{"compound": "orthorhombic Nb1 P2 Sc1", "space_group": "Pmc21", "method": "PBE", "density of electronic states g(E) within roughly 0.4 eV on either side of the Fermi level [states/eV per atom]": 0.561}
{"compound": "monoclinic Mo3 Re1 S5 Se3", "space_group": "Pm", "system": "(001) biaxial strain, ε = -1.5%", "method": "r2SCAN+rVV10", "remark": "doubtful: the cell may not be fully relaxed", "density of electronic states g(E) within roughly 0.4 eV on either side of the Fermi level [states/eV per atom]": 0.252}
{"compound": "Pt3Ni4", "space_group": "C2/m", "system": "spins ferromagnetic", "method": "PBE", "density of electronic states g(E) within roughly 0.4 eV on either side of the Fermi level [states/eV per atom]": 1.470, "near-EF spin polarization [%]": -53.01, "highest spin magnetic moment among all atomic sites [Bohr magnetons]": 0.761}
{"compound": "monoclinic Al5 As2 In1 N4", "space_group": "Cm", "system": "uniaxial strain ε = +2.4% along [001]", "method": "RPBE", "density of electronic states g(E) within roughly 0.4 eV on either side of the Fermi level [states/eV per atom]": 0.038}